[ωB97M-V/SMD//B3LYP-D4] second reaction intermediate of W-O bond breaking in the wet etching of WO3 by aqueous HF2⁻ (cluster model WO2(OH)-OWO2OH), 3 further explicit waters, etchant at 1 mol/L, a path on which the metal first binds the new group; at this point: with the bond whole and a new group other than water on the metal: W-O Wiberg bond order (bond to the leaving group) = 0.70, intrinsic atomic orbital charge on the central W = 2.15 e, intrinsic atomic orbital charge on the leaving O = -0.84 e
[ωB97M-V/SMD//B3LYP-D4] second intermediate in the aqueous cleavage of the W-O bond of WO2(OH)-OWO2OH (a cluster model of WO3) by acetic acid, 3 further explicit waters, etchant at 1 mol/L, a path on which the metal first binds the new group; at this point: with the bond whole and a new group other than water on the metal: W-O Wiberg bond order (bond to the leaving group) = 0.27, intrinsic atomic orbital charge on the central W = 2.06 e, intrinsic atomic orbital charge on the leaving O = -0.84 e